Compound & Symmetry & System & Method & Remark & Result \\
\hline
Ca2AgZn3Sn4 & No. 21 & substitutional Ge on the Sn site (site 3 of 3), 1 in 12 & r2SCAN meta-GGA & - & energy of substitution -0.07 eV \\
Ba3Sc2TaO9 & No. 164 & neutral Ta self-interstitial, 30-atom cell, from the pure elements & HSE06 hybrid DFT & doubtful: it includes the strain energy of another functional's geometry & defect formation enthalpy ΔH_f -0.18 eV \\
Zr6CuBi2 & No. 157 & - & r2SCAN+SOC & - & D(E) averaged from about 0.4 eV below to about 0.4 eV above E_F 0.752 states/eV per atom \\
Tl4ZrTe4 & C2/m & - & HSE06 hybrid DFT & - & shortest interatomic contact 2.907 Å \\
GaTaO4(0 1 0) surface & No. 33 & 9.3 Å film & DFT (PBEsol) & - & E_surf 1.68 J m-2 \\
Y2FeAl6 & No. 225 & - & MACE-MPA-0 (machine-learned potential) & - & volume per atom 18.2 Å^3/atom \\
B2 CoFe & No. 221 & - & PBEsol+DMFT & - & largest lasting magnetic moment of any d shell in the paramagnetic regime 2.418 μ_B; instantaneous d-shell moment (maximum over sites) 2.682 μ_B \\
Ga3NAs2 & No. 25 & neutral N monovacancy, 24-atom cell & r2SCAN meta-GGA & - & average outward breathing displacement of the defect's nearest neighbours 0.063 Å; largest displacement of a host atom 0.645 Å \\
IrAl3 & No. 194 & substitutional Ga on the Ir site, 5.56% Ga & HSE06 hybrid DFT & - & D(E) averaged from about 0.4 eV below to about 0.4 eV above E_F 0.157 states/eV per atom \\
SrPt2O6 & P-31m & neutral Pt interstitial, 27-atom cell & optB88-vdW & - & D(E) averaged from about 0.4 eV below to about 0.4 eV above E_F 0.456 states/eV per atom \\
LuTlPo2 & No. 166 & - & optB88-vdW & - & calculated E_g^dir 0.882 eV \\
WCo3Al2(1 0 1) surface & No. 123 & 7.9 Å film & HSE06 hybrid DFT & doubtful: it includes the strain energy of another functional's geometry & E_surf 3.11 J m-2 \\